First-principles data

[DFT (PBEsol)] Sc3RhCu2, (10-10) film, ~8 Å thick ({211} of the parent cubic lattice), outermost Cu replaced by Ag: density of states within about 0.2 eV of the Fermi level = 0.824 states/eV per atom
[DFT (r2SCAN)] Ta2WCo9, (0001) film, ~12 Å thick ({111} of the parent cubic lattice), outermost Co replaced by Rh: density of states within about 0.2 eV of the Fermi level = 0.842 states/eV per atom
[rVV10] MgSc2Br6 (space group C2/m), sheet, 2-layer: density of states within about 0.2 eV of the Fermi level = 0.684 states/eV per atom
[DFT (r2SCAN)] Ru2Rh3Pt4 (space group C2/m), (100) surface, 16.4 Å film: density of states within about 0.2 eV of the Fermi level = 1.353 states/eV per atom
[hybrid DFT (HSE06)] Ta2WO6(001) (space group P4_2/mnm), 8.5 Å thick film: density of states within about 0.2 eV of the Fermi level = 0.435 states/eV per atom
[DFT (r2SCAN)] ordered InP0.25As0.75(11-20) (space group R-3m), 4.0 Å thick film: density of states within about 0.2 eV of the Fermi level = 0.260 states/eV per atom
[optB88-vdW] Y3Zn2Si4(110) (space group C2/m), 11.3 Å thick film: density of states within about 0.2 eV of the Fermi level = 0.445 states/eV per atom
[DFT (LDA)] InGaTe (space group P3m1): density of states within about 0.2 eV of the Fermi level = 0.317 states/eV per atom, mean Fermi velocity = 7.963 10⁵ m/s
[hybrid DFT (HSE06)] Pd3AsSe (space group C2/m), (100) surface, 15.3 Å film: density of states within about 0.2 eV of the Fermi level = 0.369 states/eV per atom
[MGGAC] HfNbAg, (100) film, ~8 Å thick, outermost Ag replaced by Au: density of states within about 0.2 eV of the Fermi level = 0.756 states/eV per atom
[PBEsol+SOC] Ti4CrPd3 (space group P4/mmm): density of states within about 0.2 eV of the Fermi level = 1.170 states/eV per atom
[DFT (r2SCAN)] IrB (space group P4/nmm), (100) surface, 8.5 Å film (remark: doubtful): density of states within about 0.2 eV of the Fermi level = 0.428 states/eV per atom
[r²SCAN+SOC] ordered Hf0.5Zr0.5NbSn (space group I4mm): density of states within about 0.2 eV of the Fermi level = 0.497 states/eV per atom
[DFT (PBEsol)] W6Ni7 (space group R-3m), (10-11) surface, 12.1 Å film: density of states within about 0.2 eV of the Fermi level = 1.171 states/eV per atom
[rVV10] NbMo2S2Se4 (space group Cm), sheet, 2-layer: density of states within about 0.2 eV of the Fermi level = 0.483 states/eV per atom
[hybrid DFT (HSE06)] IrNi5(010) (space group Amm2), 6.4 Å thick film: density of states within about 0.2 eV of the Fermi level = 0.201 states/eV per atom, spin polarisation near the Fermi level = 10.47 %, largest spin moment on one atom = 1.204 μB
[hybrid DFT (HSE06)] HfCoGe2(101) (space group P4/nmm), 10.4 Å thick film: density of states within about 0.2 eV of the Fermi level = 0.371 states/eV per atom
[r²SCAN+SOC] AlB2-type TaB2(10-11), 8.3 Å thick film: density of states within about 0.2 eV of the Fermi level = 0.203 states/eV per atom
[DFT (LDA)] TiCoNiCu (space group P4mm), (110) surface, 8.4 Å film: density of states within about 0.2 eV of the Fermi level = 0.884 states/eV per atom, spin polarisation near the Fermi level = -2.49 %, largest spin moment on one atom = 0.052 μB
[DFT (r2SCAN)] HfAs(001) (space group Cmcm), 4.4 Å thick film: density of states within about 0.2 eV of the Fermi level = 0.384 states/eV per atom
[r²SCAN+rVV10] Nb6NiCu(100) (space group I4/mmm), 4.6 Å thick film (remark: doubtful): density of states within about 0.2 eV of the Fermi level = 0.983 states/eV per atom
[DFT (r2SCAN)] Ca3RhCu (space group Pmmn), (001) surface, 6.5 Å film (remark: doubtful): density of states within about 0.2 eV of the Fermi level = 0.295 states/eV per atom
[hybrid DFT (HSE06)] Cr2Co(101) (space group I4/mmm), 9.4 Å thick film: density of states within about 0.2 eV of the Fermi level = 0.576 states/eV per atom
[DFT (r2SCAN)] Bi3SeS3(010) (space group P2_1/m), 5.7 Å thick film: density of states within about 0.2 eV of the Fermi level = 0.338 states/eV per atom